formula; space group; system; method; remark; result
YCu2InO4; P-3m1; holes; HSE06 + SOC; -; "Seebeck coefficient at 600 K and a carrier concentration of 1e+18 cm⁻³ 834 μV K⁻¹; Seebeck coefficient at 600 K and a carrier concentration of 1e+19 cm⁻³ 636 μV K⁻¹; Seebeck coefficient at 600 K and a carrier concentration of 1e+20 cm⁻³ 438 μV K⁻¹; Seebeck coefficient at 600 K and a carrier concentration of 1e+21 cm⁻³ 242 μV K⁻¹"
KLi2(OH)3; P21/m; -; r2SCAN+rVV10; -; "√⟨u_a²⟩ of O at 298 K 0.120 angstrom; rms displacement of O along the b axis at 298 K 0.120 angstrom; rms thermal displacement of O atoms parallel to c at 298 K 0.121 angstrom; √⟨u_a²⟩ of H at 298 K 0.152 angstrom; rms displacement of H along the b axis at 298 K 0.181 angstrom; rms thermal displacement of H atoms parallel to c at 298 K 0.149 angstrom"
alpha-VO(TeO₃); -; -; r2SCAN+U and HSE06; -; low-frequency dielectric constant 13.7
BiCuOS; P4/nmm; electrons; r2SCAN + SOC; The undoped crystal's own electrons and holes change the coefficient by 10 μV/K or more up to 10¹⁹ per cm³ at 600 K and up to 10¹⁹ at 900 K, and the second set's often at heavier doping and lower temperature too. Those values hang on the gap, and on giving electrons and holes the same relaxation time. r2SCAN usually makes a gap too narrow. HSE06 gives these bands a gap of 0.97 eV; "Seebeck coefficient at 900 K and a carrier concentration of 1e+18 cm⁻³ -155 μV K⁻¹; Seebeck coefficient at 900 K and a carrier concentration of 1e+19 cm⁻³ -188 μV K⁻¹; Seebeck coefficient at 900 K and a carrier concentration of 1e+20 cm⁻³ -186 μV K⁻¹; Seebeck coefficient at 900 K and a carrier concentration of 1e+21 cm⁻³ -105 μV K⁻¹"
SnGeSe4; P-42c; -; r2SCAN+rVV10; without LO-TO splitting; highest-frequency Γ mode without LO–TO splitting 307 1/cm
spinel Tm₂MgSe₄; -; -; r2SCAN; -; "fixed-lattice dE_CBM/dT at room temperature -0.01 meV/K; conduction band edge shift due to zero-point motion in a fixed cell -35 meV; conduction band edge shift at room temperature (fixed lattice) -30 meV"
Bi₂OS₂; P4/nmm; -; r2SCAN+rVV10; -; "F_vib(50 K) 33 meV/atom; F_vib(100 K) 28 meV/atom; F_vib(200 K) 7 meV/atom; F_vib(298 K) -25 meV/atom; F_vib(600 K) -164 meV/atom; F_vib(1000 K) -408 meV/atom"
Sb₄Se₃; R3̄m; -; r2SCAN+rVV10; -; "average frequency weighted by the Sb partial VDOS 98 1/cm; average frequency weighted by the Se partial VDOS 111 1/cm"
Hg₃AsS₄Br; P6₃mc; -; r2SCAN; -; "pressure coefficient dω/dp of the highest optical phonon 2.4 cm-1/GPa; −∂ln ν/∂ln V for the topmost phonon mode 0.13; minimum mode Grüneisen parameter for frequencies at or above 50 cm-1 0.12; modulus of volume elasticity 21 GPa"
Ba₂CaWN₄; Fddd; -; r2SCAN; -; "rms vibrational amplitude of barium along a single axis at T = 298 K 0.102 angstrom; rms vibrational amplitude of calcium along a single axis at T = 298 K 0.093 angstrom; rms vibrational amplitude of tungsten along a single axis at T = 298 K 0.071 angstrom; rms vibrational amplitude of nitrogen along a single axis at T = 298 K 0.123 angstrom"
CdBeS₂; Pmc2₁; -; r2SCAN; -; "largest component of the Pockels tensor 1.89 pm/V; maximum electro-optic figure of merit n³r 23.7 pm/V; max. EO figure of merit n³r/εr (εr parallel to the field) 2.66 pm/V"
La₂ZnO₄; C2/m; O 1s core level; HSE06; -; core-level binding energy referenced to the VBM 526.17 eV
MgGaAlSe₄; I4̄; -; r2SCAN+rVV10 and r2SCAN; -; stiffness coefficient c16 2.1 GPa
TlCuHfSe₃; Cmcm; at 300 K; r2SCAN; -; "κ_lat (a axis) 1.4 W/mK; lattice thermal conductivity along [010] 0.34 W/mK; lattice thermal conductivity along the c axis 1.0 W/mK"
CuAlTeSe; I2₁2₁2₁; positive charge carriers (holes); r2SCAN + SOC; The undoped crystal's own electrons and holes change the coefficient by 10 μV/K or more up to 10¹⁸ per cm³ at 900 K, and the second set's often at heavier doping and lower temperature too. Those values hang on the gap, and on giving electrons and holes the same relaxation time. r2SCAN usually makes a gap too narrow. HSE06 gives these bands a gap of 1.70 eV; "Seebeck coefficient at 900 K and a carrier concentration of 1e+18 cm⁻³ 711 μV K⁻¹; Seebeck coefficient at 900 K and a carrier concentration of 1e+19 cm⁻³ 528 μV K⁻¹; Seebeck coefficient at 900 K and a carrier concentration of 1e+20 cm⁻³ 335 μV K⁻¹; Seebeck coefficient at 900 K and a carrier concentration of 1e+21 cm⁻³ 170 μV K⁻¹"
Lu2Si2O7; P21/c; electrons; HSE06 + SOC; -; "maximum power factor divided by relaxation time at room temperature 2.8 ×10¹⁰ W/(m K² s); maximum power factor divided by relaxation time at 600 K 7.8 ×10¹⁰ W/(m K² s); maximum power factor divided by relaxation time at 900 K 14 ×10¹⁰ W/(m K² s)"